Task: estimate the r2SCAN meta-GGA result for AgAu5In (C2/c, monoclinic).
Answer: EFG Vzz (Ag) 8.17 ×10²¹ V/m², (Vxx − Vyy)/Vzz at the Ag site 0.69, EFG Vzz (In) 15.4 ×10²¹ V/m², (Vxx − Vyy)/Vzz at the In site 0.15, absolute value of eQV_zz/h at the indium nucleus 287 MHz and highest nuclear quadrupole resonance frequency of indium 47.8 MHz

Task: estimate the r2SCAN meta-GGA result for Mg4PtBi (C2/c, monoclinic).
Answer: EFG Vzz (Bi) 22.3 ×10²¹ V/m², (Vxx − Vyy)/Vzz at the Bi site 0.97, absolute value of eQV_zz/h at the bismuth nucleus 228 MHz and highest nuclear quadrupole resonance frequency of bismuth 34.8 MHz

Task: estimate the r2SCAN meta-GGA result for Sr2Rh2Si (C2/c).
Answer: EFG Vzz (Sr) -9.42 ×10²¹ V/m², (Vxx − Vyy)/Vzz at the Sr site 0.90, absolute value of eQV_zz/h at the strontium nucleus 69.5 MHz, highest nuclear quadrupole resonance frequency of strontium 10.8 MHz, EFG Vzz (Rh) -11.2 ×10²¹ V/m² and (Vxx − Vyy)/Vzz at the Rh site 0.39

Task: estimate the r2SCAN meta-GGA result for La6Rh3Ag (P21/m).
Answer: EFG Vzz (Ag) -4.39 ×10²¹ V/m² and (Vxx − Vyy)/Vzz at the Ag site 0.61